[r²SCAN] Ni13Pt2 (P-1), interstitial N: binding energy of one added N atom = -0.75 eV, volume that one added N atom takes up = 7.4 Å³, change of the cell's net moment with one N atom added = -2.3 μB
[r²SCAN+rVV10] MgCd2Se2S (Cmc2_1), nitrogen interstitial defect (N_{i}): binding energy of one added N atom = -2.89 eV, volume that one added N atom takes up = 10.2 Å³, change of the cell's net moment with one N atom added = 1 μB
[revTPSS] Nd3Zn4Si4 (Immm), nitrogen interstitial defect (N_{i}) (remark: in a cell of 22 atoms): binding energy of one added N atom = -0.41 eV, volume that one added N atom takes up = 2.5 Å³
[r²SCAN] Zr3NiAs2 (Pnma), nitrogen interstitial defect (N_{i}): binding energy of one added N atom = 2.58 eV, volume that one added N atom takes up = 7.5 Å³, change of the cell's net moment with one N atom added = 0.00 μB
[r²SCAN] Ti2ZnN (Cmcm), interstitial nitrogen (N_{i}): binding energy of one added N atom = 1.96 eV, volume that one added N atom takes up = 3.1 Å³, change of the cell's net moment with one N atom added = 0.00 μB
[r²SCAN] Ca4Ni3(CN)2C (C2/m), interstitial N: binding energy of one added N atom = 0.81 eV, volume that one added N atom takes up = 14.0 Å³, change of the cell's net moment with one N atom added = 0.00 μB
[r²SCAN] D022 TiAl3 (I4/mmm), nitrogen interstitial defect (N_{i}): binding energy of one added N atom = 0.91 eV, volume that one added N atom takes up = 4.1 Å³, change of the cell's net moment with one N atom added = 0.00 μB
[r²SCAN] ZrGe2 (Cmcm), nitrogen interstitial defect (N_{i}): binding energy of one added N atom = -1.39 eV, volume that one added N atom takes up = 11.4 Å³, change of the cell's net moment with one N atom added = 0.00 μB
[r²SCAN] BaCu8P4 (I4/m), interstitial N: binding energy of one added N atom = -1.28 eV, volume that one added N atom takes up = 10.6 Å³, change of the cell's net moment with one N atom added = 0.00 μB
[r²SCAN] WRh5 (Cmmm), interstitial N: binding energy of one added N atom = -1.09 eV, volume that one added N atom takes up = 7.7 Å³, change of the cell's net moment with one N atom added = 0.00 μB
[r²SCAN] Nb3AlC2 (P6_3/mmc), nitrogen interstitial defect (N_{i}): binding energy of one added N atom = 1.25 eV, volume that one added N atom takes up = 3.5 Å³, change of the cell's net moment with one N atom added = 0.00 μB
[r²SCAN] Sm3Ru (Pnma), nitrogen interstitial defect (N_{i}) (remark: 4f moments left out): binding energy of one added N atom = 3.23 eV, volume that one added N atom takes up = -0.5 Å³, change of the cell's net moment with one N atom added = 0.00 μB
[r²SCAN] Ni9GaB8 (Cmcm), interstitial N: binding energy of one added N atom = -1.98 eV, volume that one added N atom takes up = 10.2 Å³, change of the cell's net moment with one N atom added = 0.00 μB
[r²SCAN] 6H-Ba4Ta2O9 (P6_3/m), nitrogen interstitial defect (N_{i}) (remark: with one O atom pushed out of its site): binding energy of one added N atom = -3.12 eV, volume that one added N atom takes up = 4.6 Å³
[r²SCAN+rVV10] Y5SnTe5 (C2/m), nitrogen interstitial defect (N_{i}): binding energy of one added N atom = 0.54 eV, volume that one added N atom takes up = 18.6 Å³, change of the cell's net moment with one N atom added = 0.00 μB
[r²SCAN] Ca3Ga2Sn2 (Immm), nitrogen interstitial defect (N_{i}): binding energy of one added N atom = 0.27 eV, volume that one added N atom takes up = 9.7 Å³, change of the cell's net moment with one N atom added = 0.00 μB
[r²SCAN] Zr5Si4 (P41212), interstitial N: binding energy of one added N atom = 1.43 eV, volume that one added N atom takes up = 5.0 Å³, change of the cell's net moment with one N atom added = 0.00 μB
[r²SCAN] Ba7Al10 (R-3m), nitrogen interstitial defect (N_{i}): binding energy of one added N atom = 1.48 eV, volume that one added N atom takes up = 10.5 Å³, change of the cell's net moment with one N atom added = 0.33 μB
[r²SCAN] pyrochlore Y2Ru2O7, nitrogen interstitial defect (N_{i}): binding energy of one added N atom = -3.00 eV, volume that one added N atom takes up = 11.1 Å³, change of the cell's net moment with one N atom added = 1.02 μB
[r²SCAN] SiO2 (I-42d), nitrogen interstitial defect (N_{i}) (remark: with one O atom pushed out of its site, with the framework broken): binding energy of one added N atom = -4.27 eV
[r²SCAN] TiPt6Ga (P4/mmm), nitrogen interstitial defect (N_{i}): binding energy of one added N atom = -2.26 eV, volume that one added N atom takes up = 10.5 Å³, change of the cell's net moment with one N atom added = 0.00 μB
[r²SCAN] fluorite-type GdH2, nitrogen interstitial defect (N_{i}): binding energy of one added N atom = 1.64 eV, volume that one added N atom takes up = 2.4 Å³, change of the cell's net moment with one N atom added = 0.00 μB
[r²SCAN] Hf3Ir (I-42m), nitrogen interstitial defect (N_{i}): binding energy of one added N atom = 3.07 eV, volume that one added N atom takes up = 10.5 Å³, change of the cell's net moment with one N atom added = -1.08 μB
[r²SCAN] MgCu2-type SrAl2, nitrogen interstitial defect (N_{i}) (remark: in a cell of 12 atoms): binding energy of one added N atom = 1.02 eV, volume that one added N atom takes up = 6.2 Å³
[r²SCAN+rVV10] HgBiAs (P3m1), nitrogen interstitial defect (N_{i}): binding energy of one added N atom = -1.60 eV, volume that one added N atom takes up = 3.6 Å³, change of the cell's net moment with one N atom added = 0.00 μB
[LDA] Zr3O (R32), nitrogen interstitial defect (N_{i}): binding energy of one added N atom = 4.31 eV, volume that one added N atom takes up = 0.4 Å³, change of the cell's net moment with one N atom added = 0.00 μB
[r²SCAN] Cu7Ag (Fm-3m), nitrogen interstitial defect (N_{i}): binding energy of one added N atom = -1.47 eV, volume that one added N atom takes up = 8.9 Å³, change of the cell's net moment with one N atom added = 0.00 μB
[r²SCAN] BaNi12B6 (R-3m), nitrogen interstitial defect (N_{i}): binding energy of one added N atom = -0.86 eV, volume that one added N atom takes up = 8.5 Å³, change of the cell's net moment with one N atom added = 0.00 μB
[r²SCAN+rVV10] Mg4CdTe5 (P3m1), nitrogen interstitial defect (N_{i}): binding energy of one added N atom = -2.69 eV, volume that one added N atom takes up = 3.1 Å³, change of the cell's net moment with one N atom added = 1 μB
[r²SCAN] Pt2Ge5 (C2/c), interstitial N (remark: with the framework broken): binding energy of one added N atom = -1.44 eV
[r²SCAN] SrAl5 (P6/mmm), nitrogen interstitial defect (N_{i}) (remark: in a cell of 12 atoms): binding energy of one added N atom = 1.51 eV, volume that one added N atom takes up = 0.9 Å³
[r²SCAN] ScHf5 (P-62m), interstitial N: binding energy of one added N atom = 4.02 eV, volume that one added N atom takes up = 3.8 Å³, change of the cell's net moment with one N atom added = 0.00 μB